crystal, space group, case, theory, result
In2GaAs3, I-4m2, at 300 K, r2SCAN+rVV10, "lattice heat conductivity 16 W/(m·K); lattice contribution to thermal conductivity in the isotopically pure limit 16 W/(m·K); lattice thermal conductivity at a grain size of 100 nm 6.2 W/(m·K); lattice thermal diffusivity 11 mm²/s; CV 1.50 MJ/(m³ K); anharmonic linewidth/frequency (heat-capacity-weighted, %) 0.87"
Ni1 O4 Pt1, "Cmmm, no. 65", at 300 K, r2SCAN+U, "κph ∥ a 35 W/(m·K); κL,b 18 W/(m·K); c-axis phonon thermal conductivity kph 94 W/(m·K)"
La1 O6 Pd1 Sb1, "P312, no. 149", at 600 K, r²SCAN, "lattice heat conductivity 4.4 W/(m·K); lattice contribution to thermal conductivity in the isotopically pure limit 4.4 W/(m·K); lattice thermal conductivity at a grain size of 100 nm 3.5 W/(m·K); lattice thermal diffusivity 1.6 mm²/s; CV 2.77 MJ/(m³ K); anharmonic linewidth/frequency (heat-capacity-weighted, %) 1.9"
As5 Co5 V4, "I-4, no. 82", at 300 K, r²SCAN, "lattice heat conductivity 18 W/(m·K); lattice contribution to thermal conductivity in the isotopically pure limit 18 W/(m·K); lattice thermal conductivity at a grain size of 100 nm 9.3 W/(m·K); lattice thermal diffusivity 7.0 mm²/s; CV 2.58 MJ/(m³ K); anharmonic linewidth/frequency (heat-capacity-weighted, %) 0.35"